Q: What does r²SCAN give for Ag on the C site in 4H-carborundum (P6₃mc) (lattice site of multiplicity 2 and Wyckoff letter b, bonded to 4 Si, bond lengths averaging 1.88 Å) (remark: this charge state isn't settled)?
A: The shortest Ag–Si bond length, q = +2 is 2.27 angstrom, the displacement of Ag from the lattice site in charge state +2 is 0.18 angstrom, the shortest Ag–Si bond length, q = +1 is 2.23 angstrom, the displacement of Ag from the lattice site in charge state +1 is 0.33 angstrom, the shortest Ag–Si bond length, q = 0 is 2.29 angstrom and the displacement of Ag from the lattice site in charge state 0 is 0.43 angstrom.